DFT results

compound, symmetry, system, theory, remark, result, lab value
trigonal YInAl2O6, P-3m1, -, MACE-MPA-0 (machine-learned potential), -, bulk modulus 174 GPa, -
orthorhombic Ge5S2Se3, Immm, at p = 0.5 GPa, MACE-MPA-0 (machine-learned potential), -, volume 21.6 Å³ per atom, -
kyanite (Al2SiO5), -, -, DFT-r2SCAN, doubtful: it includes the strain energy of another functional's geometry, formation energy -3.25 eV per atom, "formation enthalpy = -2594.3 kJ/mol (kyanite, 298 K)"
2H-MoSSe, P6_3mc, at p = 1 GPa, DFT-r2SCAN, -, theoretical smallest direct gap 1.652 eV, -
monoclinic Cd3HgZn2S6, Cm, uniaxial strain ε = +2.4% along [100], DFT-PBE, -, electron effective mass 0.11 electron masses, -
rhombohedral Cd3Hg2S4Se, R3m, -, Stillinger-Weber (force field), -, shear modulus (Hill average) 31.68 GPa; Young's modulus (Hill average) 81.16 GPa; elastic constant C11 107.9 GPa; elastic constant C12 40.44 GPa; elastic constant C13 37.14 GPa; elastic constant C33 110.6 GPa, -
MnFeCo, I4mm, -, MEAM (force field), -, volume 11.7 Å³ per atom, -
orthorhombic Ta2TiIrO8, Imm2, -, PET-OMat-S (machine-learned potential), -, volume 11.6 Å³ per atom, -
monoclinic Cd3Zn3S5Se, Cm, +1% biaxial strain parallel to (001), GLLB-SC, -, hole mass (harmonic mean over directions) 0.428 m_e, -
rhombohedral InGa2AlS6, R3, -, HSE06@PBE, -, theoretical band gap 1.67 eV, -
LiF2H, R-3m, -, DFT-PBE, -, volume 8.9 Å³ per atom, -
trigonal ZrNb2N3, P-3m1, at p = 4 GPa, PET-MAD-S 1.6 (machine-learned potential), -, volume 11.1 Å³ per atom, -